Simulation summary

Compound, Symmetry, Functional, Formation enthalpy [eV atom⁻¹]
Y2Te3, Immm, r²SCANh, -1.7
CuCoTe₂, P-3m1, DFT-r2SCAN, 0.0